1. Be4TeO7 (space group F-43m, No. 216), Sb on the Be site (Sb(Be)), 1 in every 16 substituted: r2SCAN meta-GGA (remark: doubtful: it includes the strain energy of another functional's geometry) substitution energy 9.79 eV
2. Al2AsP (space group P-4m2, No. 115), Sn on the P site (Sn(P)), 1 in every 8 substituted: PET-OMat-S (machine-learned potential) substitution energy 2.66 eV